- ZrCuAgIn (space group F4̄3m): r²SCAN unscreened plasma energy of free electrons 5.00 eV, lowest plasmon 13.03 eV, interband onset 0.46 eV, sunlight absorbed by an opaque piece 51 %, daylight through a 10 nm film 34 %, mean interband ε2 from 800 to 2500 nm 11
- Y4RhTe2S (space group P2/m): r2SCAN+rVV10 unscreened plasma energy of free electrons 2.76 eV, least unscreened plasma energy over polarisations 2.35 eV, lowest plasmon 15.14 eV, sunlight absorbed by an opaque piece 61 %, daylight through a 10 nm film 46 %, width of hyperbolic range 0.00 eV